First-principles data

- (100)-oriented Ag8Sn3 surface in C2/m, 13.6 Å thin film: r²SCAN+SOC calculated E_gap 0.0 eV
- (11-20)-oriented TiVC surface in R3m, 7.5 Å thin film: rVV10 calculated E_gap 0.0 eV
- WMo2S5Te in Cm, nanosheet, 3-layer: HSE06+D3(BJ) calculated E_gap 0.4 eV
- (100)-oriented GaB2P3 surface in Imm2, 5.1 Å thin film: DFT (r2SCAN) (remark: doubtful: the gap is so narrow that the bands may be crossed or inverted) calculated E_gap 0.1 eV